Task: estimate the DFT (r2SCAN) result for SrCaGa2N2 (100) in P4mm, no. 99 (terminated by a half-occupied layer of SrGaN over CaGaN).
Answer: tensile surface stress averaged over directions 0.2 N/m

Q: What does DFT (r2SCAN) give for lanthanum copper oxysulfide (102) in P4/nmm, no. 129 (terminated by CuO over LaS, from the bulk band edges)?
A: The ionization potential is 3.87 eV.